First-principles data

r2SCAN meta-GGA predicts that Sr2EuMoO6 in P21/c has a Sr-site Vzz of -4.74 ×10²¹ V/m², an asymmetry parameter of the electric field gradient at Sr of 0.11, a magnitude of the Sr quadrupole coupling constant of 35.0 MHz, a Sr NQR frequency ν_NQR (highest line) of 5.83 MHz, a Mo-site Vzz of -2.10 ×10²¹ V/m² and an asymmetry parameter of the electric field gradient at Mo of 0.66.
r2SCAN meta-GGA predicts that alpha-cesium pentaborate has a Cs-site Vzz of -6.48 ×10²¹ V/m², an asymmetry parameter of the electric field gradient at Cs of 0.69, a magnitude of the Cs quadrupole coupling constant of 0.537 MHz and a Cs NQR frequency ν_NQR (highest line) of 0.109 MHz.
r2SCAN+rVV10 gives BiInS2 in R-3m an E_form of -0.42 eV per atom.
r2SCAN meta-GGA gives Ba2CuAu3As4 in #115 a real part of the dielectric constant at a wavelength of 633 nm of 5.6 and an ε2 at 633 nm of 12.
r2SCAN+U+rVV10 predicts that K2TlWBr8 in P-1 has a Js of 0.030 T.
r2SCAN+U gives HgZnCoF6 in #163 a theoretical band gap Eg of 1.58 eV.
r2SCAN+rVV10 gives NH4PbI3 in #62 a band gap pressure coefficient of -73.8 meV/GPa, a theoretical ∂Eg/∂(ln V) of 1.16 eV, a theoretical change in the smallest direct energy gap per unit volumetric strain of 0.58 eV and an inverse volume compressibility of 15.7 GPa.
r2SCAN meta-GGA predicts that Ba2Pd6InBi in #12 has a real part of the dielectric constant at a wavelength of 633 nm of 1.7 and an ε2 at 633 nm of 20.
r2SCAN meta-GGA gives Ca8MgN4 in #87 a Js of 0.031 T and a Fermi-level spin polarization of 16 %.
r2SCAN meta-GGA gives KZnNpO5 in #15 a Np 5f PDOS per atom integrated over occupied states of 3.5, a centre of gravity of the occupied Np 5f states with respect to the top of the valence band of -2.14 eV, an O 2p PDOS per atom integrated over occupied states of 4.7 and a centre of gravity of the occupied O 2p states with respect to the top of the valence band of -2.21 eV.
r2SCAN meta-GGA predicts that Fe2AlB2 MAB phase has a dNN(B–B) of 1.74 Å, a shortest Fe–B bond length of 2.13 Å and a shortest Al–B bond length of 2.25 Å.
r2SCAN meta-GGA predicts that Ba6Au3Bi in #11 has a g(EF) of 0.59 per eV per atom.
r2SCAN+rVV10 shifted to the HSE06 gap predicts that RbTl2In3Br6 in #12 has a refractive index n at 7° from [100] (λ = 589 nm) of 2.35, a refractive index at 589 nm approximately along c* of 2.36 and a refractive index for 589 nm light polarised parallel to the b-axis of 2.37.
r2SCAN meta-GGA predicts that WCrP2 in #26 has a Drude plasma energy ħΩ_p of 1.80 eV, an rms Fermi velocity ⟨v_F²⟩^(1/2) of 1.84 ×10⁵ m/s, a λ × ρ0 of 30.7 ×10⁻¹⁶ Ω m², a minimum unscreened plasma frequency of 1.65 eV, a maximum plasma energy ħω_p of 1.91 eV and a ρλ along the most favorable axis of 26.1 ×10⁻¹⁶ Ω m².
r2SCAN+rVV10 gives SrCoZnP in #129 a real part of the dielectric constant at a wavelength of 633 nm of -7.5 and an ε2 at 633 nm of 9.2.
r2SCAN+rVV10 gives TlGe2Se4 in #8 a mean Bader effective charge QB of Tl of 0.60 e, a mean Bader effective charge QB of Ge of 0.93 e and a mean Bader effective charge QB of Se of -0.62 e.
r2SCAN+rVV10 predicts that C28H24HgN2O2S2 in #2 has a shortest N–H bond length of 1.02 Å, a shortest H–C bond length of 1.08 Å, a shortest C–O bond length of 1.24 Å, a dNN(C–C) of 1.39 Å, a shortest C–S bond length of 1.77 Å and a shortest Hg–S bond length of 2.36 Å.
r2SCAN meta-GGA gives aluminium tantalate in #12 a ratio of bulk modulus to shear modulus of 2.31, a longitudinal sound velocity of 7.05 km s⁻¹, a transverse speed of sound of 3.70 km s⁻¹, a Debye velocity of 4.14 km s⁻¹, a Debye temperature (ΘD) of 542 K and a minimum phonon thermal conductivity of 1.6 W m⁻¹ K⁻¹.
r2SCAN meta-GGA predicts that Ho2Au2In in #127 (remark: metallic, and in good metals electrons carry most of the heat) has a Wiedemann–Franz estimate of κe at T = 300 K of 17 W m⁻¹ K⁻¹, a ratio of bulk modulus to shear modulus of 2.54, a longitudinal sound velocity of 3.42 km s⁻¹, a transverse speed of sound of 1.74 km s⁻¹, a Debye velocity of 1.95 km s⁻¹, a Debye temperature (ΘD) of 204 K and a minimum phonon thermal conductivity of 0.48 W m⁻¹ K⁻¹.
r2SCAN meta-GGA gives Fe4Ru8Ga3Ge in #166 a Ga 4p PDOS per atom integrated over occupied states of 2.3, an occupied Ga 4p band centre relative to EF of -3.88 eV, a Ge 4s PDOS per atom integrated over occupied states of 1.3, an occupied Ge 4s band centre relative to EF of -9.99 eV, a Ge 4p PDOS per atom integrated over occupied states of 2.8 and an occupied Ge 4p band centre relative to EF of -4.63 eV.
r2SCAN meta-GGA predicts that Mg3Zn3Al8 in #71 has a resistivity × MFP, worst axis of 14.9 ×10⁻¹⁶ Ω m².
r2SCAN+rVV10 shifted to the HSE06 gap predicts that Cs3TlW2S8 in #164 has a theoretical offset of the absorption onset above the band gap of 0.13 eV, an energy at which direct absorption first reaches 10 per micrometre of 2.73 eV, an α at 589 nm (direct transitions only) of 0.00 per μm and an ideal solar cell efficiency for a 0.5 μm thick absorber with direct absorption only of 7.9 %.
r2SCAN+U shifted to the HSE06 gap gives KMnHP3O10 in #15 a static index of refraction (electronic only) of 1.60, a high-frequency dielectric constant ε∞ of 2.56, a RI at 589 nm of 1.63, a double refraction at long wavelengths of 0.108, an optical anisotropy Δn (589 nm) of 0.141 and an energy at which direct absorption first reaches 1 per micrometre of 3.02 eV.
r2SCAN+U gives Ag3MnF7 in #8 an effective mass of electrons of 34.00 m_0.